At the HSE06-D3(BJ)//r2SCAN+rVV10 with a CCSD(T) cluster correction level, the etch step (*Ge)2(*GeH)Ge(OH) + HBr(g) → (*Ge)2(*GeH)GeBr + H2O(g) (HBr replacing OH) on (100) face of germanium in the 2×1 reconstruction, with each dimer passivated by one OH and one H and OH confined to one side of the row (reacting Ge with initial Ge–O 1.80 Å and Ge–Ge 2.44, 2.45, 2.52 Å, 1.80 Å bond cleaved, 1.28 nm² supercell) (remark: r2SCAN+rVV10 missed its lab check on barriers; a higher saddle may lie on the way; the saddle covers only a later part of the step) shows a transition-state energy (relative to the separated reactants) of -0.54 eV and an overall barrier (largest rise from any state to a later one, desorption included) of 0.54 eV.